Calculated properties

Co4Ge (R-3m, rhombohedral); r²SCAN; frozen-geometry energy gain of ferromagnetic over antiparallel order: 74.7 meV per magnetic atom; change in E_AFM − EFM per 1% volume expansion: -1.36 meV per magnetic atom; relative volume excess of the ferromagnetic state over the antiparallel spin state: -0.77 %; ratio of magnetic moment magnitudes, parallel to antiparallel spin order: 1.01
Al8Fe4Zr (I4/mmm, tetragonal); r²SCAN; frozen-geometry energy gain of ferromagnetic over antiparallel order: 19.1 meV per magnetic atom; change in E_AFM − EFM per 1% volume expansion: 0.25 meV per magnetic atom; relative volume excess of the ferromagnetic state over the antiparallel spin state: 0.07 %; ratio of magnetic moment magnitudes, parallel to antiparallel spin order: 1.02
TiNiSi-type MnNiSi; r²SCAN; frozen-geometry energy gain of ferromagnetic over antiparallel order: 56.8 meV per magnetic atom; change in E_AFM − EFM per 1% volume expansion: -2.46 meV per magnetic atom; relative volume excess of the ferromagnetic state over the antiparallel spin state: -0.71 %; ratio of magnetic moment magnitudes, parallel to antiparallel spin order: 0.99
LuFeCo (Imma); r²SCAN; frozen-geometry energy gain of ferromagnetic over antiparallel order: 158.8 meV per magnetic atom; change in E_AFM − EFM per 1% volume expansion: 1.30 meV per magnetic atom; ratio of magnetic moment magnitudes, parallel to antiparallel spin order: 1.15
antiperovskite Mn3NZn; r²SCAN; frozen-geometry energy gain of ferromagnetic over antiparallel order: -31.1 meV per magnetic atom; change in E_AFM − EFM per 1% volume expansion: 2.10 meV per magnetic atom; ratio of magnetic moment magnitudes, parallel to antiparallel spin order: 1.03; relative volume excess of the ferromagnetic state over the antiparallel spin state: 1.09 %